Computed values

A C atom (in C4H12NSi; bonded to 3 H and C; one of 3 alike) of the adsorbed product of the step O-H* + SiH2(NHtBu)2 → O-SiH2(NHtBu)* + tBuNH2 on hydroxylated α-Al2O3(0001), with 15.3 bridging OH per nm² (coverage 0.73 per nm²) was studied in r2SCAN ΔSCF on r2SCAN+rVV10 geometries (remark: not checked against measurements; the product may have lower forms), where its core-level C 1s binding-energy shift (relative to C bonded to 3 H and C in gaseous SiH2(NHtBu)2) equals -0.70 eV, its initial-state part of the C 1s shift (relative to C bonded to 3 H and C in gaseous SiH2(NHtBu)2) equals -0.11 eV and its final-state (screening) part of the C 1s shift (relative to C bonded to 3 H and C in gaseous SiH2(NHtBu)2) equals -0.59 eV.